compound & symmetry & functional & electronic density of states near the Fermi level (within about 0.4 eV) [states/eV per atom] \\
\hline
TiTaC & Imma & LDA & 0.632 \\
trigonal ordered W₀.₅Mo₀.₅N & P3m1 & PBE & 0.697 \\